First-principles data

| crystal | symmetry | case | functional | remark | result |
|---|---|---|---|---|---|
| ScClBr2 | #12 | - | rVV10 | - | bulk modulus 16 GPa |
| Sr4SnAs | #63 | - | r2SCAN+SOC | - | formation energy -0.8 eV/atom |
| CoIrPt8 | #83 | - | rVV10 | - | formation energy 0.0 eV/atom |
| LaHf2Ni | P4/mmm | - | PBEsol+DMFT | - | largest lasting moment of a d shell in the paramagnet 0.119 μB; largest instantaneous moment of a d shell 1.055 μB; mass enhancement of the quasiparticles 1.088 |
| Zr3SiO8 | #121 | - | DFT (r2SCAN) | - | theoretical smallest direct gap 4.685 eV |
| Hg2Cd2Se3Te | #6 | -0.75% biaxial strain in the (100) plane | DFT (PBEsol) | without LO-TO splitting | highest zone-center phonon frequency 189 cm-1 |
| TiAl2 | #194 | - | DFT (r2SCAN) | doubtful | resistivity from phonons at 300 K (in the basal plane) 34.55 μΩ cm; resistivity from phonons at 300 K (along c) 21.79 μΩ cm; electron-phonon coupling constant λ 0.122; electrons' mean free path at 300 K 15.53 nm |
| SrIn4Bi2 | #12 | - | WC | - | volume 29 Å³/atom |